Simulation summary

r²SCAN+rVV10 run on Cs1 F6 Pb2 (Fm-3m) finished: plasma frequency along a = 2.77 eV, plasma frequency along b = 2.77 eV, plasma frequency along c = 2.77 eV, highest plasma frequency of any direction = 2.77 eV
r²SCAN+rVV10 run on TiGeTe (P4/nmm) finished: plasma frequency along a = 3.53 eV, plasma frequency along b = 3.53 eV, plasma frequency along c = 1.13 eV, highest plasma frequency of any direction = 3.53 eV
DFT-r2SCAN run on Ba2 Na1 O12 Sr1 Ta2 Ti2 (R-3m) finished: plasma frequency along a = 2.12 eV, plasma frequency along b = 2.12 eV, plasma frequency along c = 0.38 eV
DFT-r2SCAN run on Cs1 La1 Ni8 P8 Sr2 (P4/nmm) finished: plasma frequency along a = 4.99 eV, plasma frequency along b = 4.99 eV, plasma frequency along c = 0.19 eV, ratio of the middle to the lowest plasma frequency = 16.6
DFT-r2SCAN run on S2 Te3 Y2 (Cmcm) finished: plasma frequency along a = 7.52 eV, plasma frequency along b = 0.03 eV, plasma frequency along c = 7.67 eV
r²SCAN+rVV10 run on Y5AsTe4 (I4/mmm) finished: plasma frequency along a = 4.42 eV, plasma frequency along b = 4.42 eV, plasma frequency along c = 1.55 eV, highest plasma frequency of any direction = 4.42 eV
r²SCAN+rVV10 run on BiTaSe2 (P-6m2) finished: plasma frequency along a = 5.94 eV, plasma frequency along b = 5.94 eV, plasma frequency along c = 1.62 eV, highest plasma frequency of any direction = 5.94 eV
r²SCAN+rVV10 run on Zr2S3 (R-3) finished: plasma frequency along a = 3.51 eV, plasma frequency along b = 3.51 eV, plasma frequency along c = 1.53 eV, highest plasma frequency of any direction = 3.51 eV
r²SCAN+rVV10 run on Se1 Te1 Ti1 (P3m1) finished: plasma frequency along a = 2.62 eV, plasma frequency along b = 2.62 eV, plasma frequency along c = 0.70 eV, highest plasma frequency of any direction = 2.62 eV
r²SCAN+rVV10 run on Sc3 Se4 (Pm-3m) finished: plasma frequency along a = 3.52 eV, plasma frequency along b = 3.52 eV, plasma frequency along c = 3.52 eV, highest plasma frequency of any direction = 3.52 eV
r²SCAN+rVV10 run on Bi1 Sc1 Se2 (R-3m) finished: plasma frequency along a = 4.98 eV, plasma frequency along b = 4.98 eV, plasma frequency along c = 0.72 eV, highest plasma frequency of any direction = 4.98 eV
r²SCAN+rVV10 run on Cu1 Si2 Y1 (Cmcm) finished: plasma frequency along a = 3.63 eV, plasma frequency along b = 3.46 eV, plasma frequency along c = 4.05 eV, highest plasma frequency of any direction = 4.05 eV
r²SCAN+rVV10 run on O3 Sn1 Tl1 (Pm-3m) finished: plasma frequency along a = 3.60 eV, plasma frequency along b = 3.60 eV, plasma frequency along c = 3.60 eV, highest plasma frequency of any direction = 3.60 eV
r²SCAN+rVV10 run on ordered In₀.₂₅Ga₀.₇₅ (Pm-3m) finished: plasma frequency along a = 11.20 eV, plasma frequency along b = 11.20 eV, plasma frequency along c = 11.20 eV, highest plasma frequency of any direction = 11.20 eV
r²SCAN+rVV10 run on B1 Hg1 Se1 (R-3m) finished: plasma frequency along a = 1.75 eV, plasma frequency along b = 1.75 eV, plasma frequency along c = 0.57 eV, highest plasma frequency of any direction = 1.75 eV
r²SCAN+rVV10 run on Te3 Th2 (Pnma) finished: plasma frequency along a = 0.94 eV, plasma frequency along b = 1.50 eV, plasma frequency along c = 0.93 eV, highest plasma frequency of any direction = 1.50 eV
r²SCAN+rVV10 run on Ni1 Sb1 Ti1 (P6₃mc) finished: plasma frequency along a = 1.32 eV, plasma frequency along b = 1.32 eV, plasma frequency along c = 0.64 eV, highest plasma frequency of any direction = 1.32 eV
r²SCAN+rVV10 run on Au1 Cd1 Hg1 (P3m1) finished: plasma frequency along a = 7.56 eV, plasma frequency along b = 7.56 eV, plasma frequency along c = 8.60 eV, highest plasma frequency of any direction = 8.60 eV
r²SCAN+rVV10 run on O6 Sn2 Sr1 Tl1 (Fm-3m) finished: plasma frequency along a = 2.54 eV, plasma frequency along b = 2.54 eV, plasma frequency along c = 2.54 eV, highest plasma frequency of any direction = 2.54 eV
r²SCAN+rVV10 run on F12 In5 (Im-3) finished: plasma frequency along a = 2.11 eV, plasma frequency along b = 2.11 eV, plasma frequency along c = 2.11 eV, highest plasma frequency of any direction = 2.11 eV
r²SCAN+rVV10 run on As3 In4 Te1 (I-42m) finished: plasma frequency along a = 3.65 eV, plasma frequency along b = 3.65 eV, plasma frequency along c = 3.28 eV, highest plasma frequency of any direction = 3.65 eV
r²SCAN+rVV10 run on Sb2 Te1 (P-3m1) finished: plasma frequency along a = 8.80 eV, plasma frequency along b = 8.80 eV, plasma frequency along c = 9.41 eV, highest plasma frequency of any direction = 9.41 eV
r²SCAN+rVV10 run on Cu3 Sn1 (P6₃/mmc) finished: plasma frequency along a = 7.31 eV, plasma frequency along b = 7.31 eV, plasma frequency along c = 7.38 eV, highest plasma frequency of any direction = 7.38 eV
r²SCAN+rVV10 run on Cl12 Cs3 In5 (Im-3m) finished: plasma frequency along a = 2.99 eV, plasma frequency along b = 2.99 eV, plasma frequency along c = 2.99 eV, highest plasma frequency of any direction = 2.99 eV
r²SCAN+rVV10 run on PdAu2Te6 (P-31m) finished: plasma frequency along a = 5.93 eV, plasma frequency along b = 5.93 eV, plasma frequency along c = 6.71 eV, highest plasma frequency of any direction = 6.71 eV
r²SCAN+rVV10 run on In4 Sn1 (R-3m) finished: plasma frequency along a = 9.67 eV, plasma frequency along b = 9.67 eV, plasma frequency along c = 9.34 eV, highest plasma frequency of any direction = 9.67 eV
r²SCAN+rVV10 run on Hg2 Sn1 (P-3m1) finished: plasma frequency along a = 7.47 eV, plasma frequency along b = 7.47 eV, plasma frequency along c = 8.33 eV, highest plasma frequency of any direction = 8.33 eV
r²SCAN+rVV10 run on F6 Hg2 Sb1 (I4/mmm) finished: plasma frequency along a = 1.65 eV, plasma frequency along b = 1.65 eV, plasma frequency along c = 0.48 eV, highest plasma frequency of any direction = 1.65 eV
r²SCAN+rVV10 run on Ag2 Cd2 Hg1 (I4/mmm) finished: plasma frequency along a = 8.17 eV, plasma frequency along b = 8.17 eV, plasma frequency along c = 7.99 eV, highest plasma frequency of any direction = 8.17 eV
r²SCAN+rVV10 run on CsMo3O9 (P6/mmm) finished: plasma frequency along a = 2.80 eV, plasma frequency along b = 2.80 eV, plasma frequency along c = 4.62 eV, highest plasma frequency of any direction = 4.62 eV
r²SCAN+rVV10 run on Ga1 Si2 Sn2 (I-4) finished: plasma frequency along a = 4.00 eV, plasma frequency along b = 4.00 eV, plasma frequency along c = 4.22 eV, highest plasma frequency of any direction = 4.22 eV
r²SCAN+rVV10 run on In1 Pb5 Te4 (I4/mmm) finished: plasma frequency along a = 3.84 eV, plasma frequency along b = 3.84 eV, plasma frequency along c = 5.14 eV, highest plasma frequency of any direction = 5.14 eV